Q: What does G0W0+BSE give for monoclinic indium niobate?
A: The Eb (lowest direct exciton) is 0.552 eV, the EX (lowest bright state) is 4.461 eV and the n_BSE(589 nm) is 2.333.